Computed values

With DFT (PBEsol), we obtain for the band of the rock of CH3 bonded to N (the 3rd highest in wavenumber of 4 such; one mode per cell) at the reacting site before the step O-H* + O-SiMe2(NMe2)* → (O)2SiMe2* + HNMe2 (earlier: SiMe2(NMe2)2 binds at O-H and loses NMe2 as HNMe2) on amorphous SiO2 with 4.1 OH per nm² (1.5 nm² cell) (remark: not checked against measurements; one small patch, and a learned potential made the glass) an infrared intensity (per cell, field normal to the surface) of 0.4 km/mol. With DFT (PBEsol), we obtain for the band of the symmetric Si-H stretch of SiH2 bonded to Si (one mode per cell) at the reacting site after the step Si2H6(g) → Si2H5* + H* (at the two atoms of one dimer (bare Si and bare Si)) on clean Si(001)-2×1 (2.4 nm² cell) (remark: not checked against measurements; the product may have lower forms) an infrared intensity (per cell, field normal to the surface) of 0.1 km/mol. With DFT (PBEsol), we obtain for the band of the O-H stretch of OH bonded to Ge (the higher in wavenumber of 2 such; one mode per cell) at the reacting site after the step O-H* + HfCl4 → O-HfCl3* + HCl on Ge(100)-(2×1), with one OH and one H on each dimer, and every OH on the same side of the row (1.3 nm² cell) (remark: not checked against measurements; the product may have lower forms; rough, from few k-points) an infrared intensity (per cell, summed over both in-plane directions) of 3.6 km/mol. Calculations on the band of the rock of CH3 bonded to O (2 modes per cell) at the reacting site after the step O-H* + Hf(MeCp)2Me(OMe) → O-Hf(MeCp)2(OMe)* + CH4 on α-Al₂O₃(0001) (hydroxylated, bridging OH: 15.3 nm⁻²) (cell covering 1.4 square nanometres) with rev-vdW-DF2 (remark: not checked against measurements; the product may have lower forms) yield an infrared intensity (per cell, field normal to the surface) of 14 km/mol. Calculations on the band of the rock of NH2 bonded to Si (the lower in wavenumber of 2 such; one mode per cell) at the reacting site after the step N-MoF5* + N2H4 → N-MoF4(NHNH2)* + HF (earlier: MoF6 binds at N-H and loses F as HF; one surface proton had also moved) on β-Si₃N₄(0001) with 6.0 NH₂/nm² and 6.0 NH/nm² (cell covering 1.5 square nanometres) with DFT (PBEsol) (remark: not checked against measurements; the product may have lower forms; less sure, as it couples to atoms that were held; rough, from few k-points) yield an infrared intensity (per cell, summed over both in-plane directions) of 78 km/mol. With rev-vdW-DF2, we obtain for the band of the bend of OH bonded to two Hf (the 3rd highest in wavenumber of 5 such; 3 modes per cell) on a-HfO₂ surface at a coverage of 6.7 OH/nm² (cell covering 1.2 square nanometres) (remark: not checked against measurements; one small patch, and a learned potential made the glass) an infrared intensity (per cell, field normal to the surface) of 48 km/mol. With rev-vdW-DF2, we obtain for the band of the bend of CH bonded to three Si (mixed with the antisymmetric Si-C stretch of CH bonded to three Si; 11 modes per cell) on 4H-SiC(000-1), with one H on each top C atom (1.0 nm² cell) (remark: not checked against measurements) an infrared intensity (per cell, field normal to the surface) of 0.0 km/mol. With r²SCAN+rVV10, we obtain for the band of the skeletal bend at N bonded to two C and Hf (mixed with the rock of CH3 bonded to C; antisymmetric Hf-N stretch of N bonded to two C and Hf; one mode per cell) at the reacting site after the step N-H* + Hf(NEtMe)4 → N-Hf(NEtMe)3* + HNEtMe on AlN(101̄0) with NH₂ and H coadsorbed one per site on all first-layer Al and N atoms respectively (cell covering 0.9 square nanometres) (remark: not checked against measurements; noisy force constants; the product may have lower forms) an infrared intensity (per cell, field normal to the surface) of 0.1 km/mol.